Simulation summary

## W5TaN6 (space group P-6m2, No. 187)
LAK results
average DOS within approximately ±0.4 eV of the Fermi level: 0.464 states/eV per atom

## AlGa3As2Sb2 (space group R3m, No. 160), (0001) biaxial strain, ε∥ = +2.25%, ε⊥ = 0
PBE results
calculated energy band gap: 0.00 eV